HISS gives Mo_Hf in baddeleyite-type HfO2 (spin-polarized, total moment 2 μB at charge state -2 and 1 μB at charge state -3) (remark: one charge is never the lowest (negative U); one charge would lose its carrier to a band; such values missed their lab check) a vertical photoionization energy for electron emission from charge state -3 of 1.51 eV.